HSE06 predicts that CaCu₃InS₄ (Ama2, orthorhombic) has a calculated minimum direct band gap of 2.026 eV and a median of the optical transition energies of 6.023 eV.

SG4 predicts that Cu6Ge (R-3m) (on the lattice of Cu6Sn) has a N(E) within ~0.2 eV of EF of 0.302 states/eV per atom.

TM predicts that TiZnCd₂ (P4/mmm, tetragonal) has a volume of 17.6 Å³ per atom.

PBEsol predicts that SrTiF6 (R-3m) (remark: doubtful) has a reciprocal of the direction-averaged inverse hole effective mass of 2.806 m_0.